SiO2(101) (α-cristobalite, 4.9 single silanols/nm²), reaction Zr-O-H* + GaMe3 → Zr-O-GaMe2* + CH4 (next cycle's ligand exchange; following O-H* + ZrCl4 → O-ZrCl3* + HCl and then O-ZrCl3* + H2O → O-ZrCl2(OH)* + HCl and then O-ZrCl2(OH)* + H2O → O-ZrCl(OH)2* + HCl and then O-ZrCl(OH)2* + H2O → O-Zr(OH)3* + HCl; the grafted Zr is bonded to one O and one OH of the surface), periodic cell with a 1.63 nm² cross section by HSE06-D3(BJ)//r2SCAN+rVV10 (remark: r2SCAN+rVV10 missed its lab check on barriers) → ΔE‡ relative to the adsorbed reactants 0.73 eV, transition-state energy relative to the separated reactants -0.10 eV, reverse activation energy relative to the adsorbed products 1.45 eV, overall activation energy (maximum energy increase from any state to any later state, including desorption) 0.73 eV
CaMgSi2O6 with an amorphous structure, reaction Mg-O + NH3 → Mg-NH2 + H-O of one molecule with one Mg-O bond, for one 1.97 Å Mg–O bond giving a low product, where the attacked Mg has 4 O nearest neighbours and the leaving O has 1 Si and 2 Mg at 112° and 125° to the bond by r2SCAN+rVV10 (remark: barely checked against measurements; a learned potential made the glass; other bonds change too; probably about 0.2 eV too low, to judge by coupled cluster on molecules; the search is unsure in glasses with a metal; includes the molecule's move from another atom, where it may react more easily; the attacked bond doesn't fully break) → activation energy relative to the molecule's lowest-energy state next to the bond 1.49 eV